r2SCAN+SOC predicts that Zr2TiMoC4 (space group C2/m) has a near-Fermi-level density of states (DOS, window half-width ≈ 0.4 eV) of 0.324 states/eV per atom.
r2SCAN+D3(BJ) predicts that the neutral nitrogen vacancy in Ga1 N1 Zr2 (space group #160) (28-atom simulation cell) has a near-Fermi-level density of states (DOS, window half-width ≈ 0.4 eV) of 0.508 states/eV per atom.
SOGGA gives Au1 Ir1 Ti1 (space group #12) a near-Fermi-level density of states (DOS, window half-width ≈ 0.4 eV) of 0.604 states/eV per atom.
r2SCAN+D3(BJ)-ATM predicts that substitutional titanium on the zirconium site (site 4 of 4) in Te6 Zr5 (space group #164) (1/15 substitution) has a near-Fermi-level density of states (DOS, window half-width ≈ 0.4 eV) of 0.564 states/eV per atom.